Computed values

- TlIr$_{2}$Ge$_{2}$ (space group P$\bar{3}$m1, no. 164), in the unit cell of Ir$_{2}$TlSi$_{2}$: optB86b-vdW N(E$_{F}$) 0.236 states/eV per atom